First-principles data

| crystal | symmetry | theory | result |
|---|---|---|---|
| In2Ta3S6 | R32, rhombohedral | r2SCAN | reflectance (450 nm) 41 %; reflectance (550 nm) 29 %; reflectance (633 nm) 35 %; reflectance (650 nm) 37 % |
| Y3Pt7Cu2 | R-3m, rhombohedral | r2SCAN | field gradient Vzz (Cu) -4.32 ×10²¹ V/m²; field gradient's asymmetry (Cu) 0.00; quadrupole coupling size (Cu) 23.0 MHz; highest NQR line (Cu) 11.5 MHz |
| Ag2Zn2Mo3O12 | P1 | r2SCAN | energy above hull 3 meV/atom; cohesive energy 4.87 eV/atom; density 5.07 g/cm³ |
| La3P2Te | Immm, orthorhombic | r2SCAN+rVV10 | field gradient Vzz (P) 1.32 ×10²¹ V/m²; field gradient's asymmetry (P) 0.33; field gradient Vzz (Te) -4.89 ×10²¹ V/m²; field gradient's asymmetry (Te) 0.09 |